Computed values

Compound; Symmetry; Theory; Formation energy per atom [eV atom⁻¹]
In4AsSe3; I4/mmm; r2SCAN+rVV10; -0.50
Ti2V2C3; C2/m; r2SCAN; -0.82
Nb2PdTe6; C2/m; r2SCAN+rVV10; -0.47
Ti5AlSb2; I4/mcm; r2SCAN; -0.57
RbCu5V3O13; P-1; r2SCAN+U; -1.67
Cd2OTe; I-42d; LAK; -0.87
Ru3AlSi2; Pmma; r2SCAN; -0.75
chalcopyrite magnesium silicon phosphide; -; HSE06+D3; -0.49
Cu3Al3SiSe8; P-4; HSE06; -0.75
SrTiTeO6; P312; r2SCAN; -2.46
TiV2C; Cmcm; PBEsol; -0.43
EuGd2Se4; I-42d; r2SCAN; -2.19
Zr2Fe3Ni4; C2/m; r2SCAN+rVV10; -0.25
HfIrZn; Cmcm; r2SCAN; -0.82
SrAs2P; C2/m; r2SCAN; -0.74
RaNb2O3(PO4)2; R-3c; HSE06; -2.74